ordered KCl0.5I0.5 in P4/mmm, in the Tl2ClI lattice / r²SCAN / mean distance to the nearest neighbour 3.398 Å / mean distance from the K site to its 6 nearest neighbours 3.401 Å
HfSi5N8 in I-4, +1.6% uniaxial strain along [001], other dimensions held / GGA-PBEsol / mean distance to the nearest neighbour 1.766 Å / shortest distance from N to its first shell of neighbours 1.718 Å / longest distance from N to its first shell of neighbours 1.819 Å
CCr3N3Ru in P3m1, in the Mo3RuCN3 lattice / GGA-PBEsol / mean distance to the nearest neighbour 1.988 Å / mean distance from the Cr site to its 6 nearest neighbours 2.072 Å
La2LuO6Y in Pm, +3% strain along [100], no Poisson relaxation / GGA-PBE / mean distance to the nearest neighbour 2.273 Å / shortest distance from Lu to its first shell of neighbours 2.178 Å / longest distance from Lu to its first shell of neighbours 2.396 Å
AlInNSb in R3m, +4.5% shear, axes [0001] and [1-100] / GGA-PBE / mean distance to the nearest neighbour 2.172 Å / shortest distance from Al to its first shell of neighbours 1.868 Å / longest distance from Al to its first shell of neighbours 1.868 Å
MoSe4Ta, sheet / GGA-PBE / mean distance to the nearest neighbour 2.569 Å / height between the outermost atoms 3.353 Å / lattice constant a 3.406 Å / lattice constant b 5.906 Å / mean distance from the Ta site to its 6 nearest neighbours 2.592 Å
wurtzite zinc sulphide, +3.6% shear, axes [11-20] and [1-100] / GGA-PBE / mean distance to the nearest neighbour 2.351 Å / shortest distance from S to its first shell of neighbours 2.351 Å / longest distance from S to its first shell of neighbours 2.366 Å
AlLuO6Sc2 in R3, in the Ga2LuAlO6 lattice / GGA-PBE / mean distance to the nearest neighbour 1.946 Å / mean distance from the Sc site to its 6 nearest neighbours 2.091 Å
Ti3Ta3C4N2 in P4mm, +2.4% shear strain between [110] and [001] / GGA-PBE / mean distance to the nearest neighbour 2.177 Å / shortest distance from Ti to its first shell of neighbours 2.163 Å / longest distance from Ti to its first shell of neighbours 2.199 Å
CoFeO4, sheet, in-plane εxx = εyy = +2% / GGA-PBEsol / mean distance to the nearest neighbour 1.866 Å / height between the outermost atoms 1.850 Å / longest distance from O to its first shell of neighbours 1.880 Å
C2Cr3Fe3Ni2 in P-4m2, +1.6% strain along [110], no Poisson relaxation / GGA-PBEsol (remark: doubtful) / mean distance to the nearest neighbour 2.018 Å / shortest distance from Ni to its first shell of neighbours 2.598 Å / longest distance from Ni to its first shell of neighbours 2.700 Å
ZnGeN2 in P-6m2, on the lattice of ZnSiN2 / PBE+D3(BJ) / mean distance to the nearest neighbour 1.812 Å / mean distance from the Ge site to its 3 nearest neighbours 1.812 Å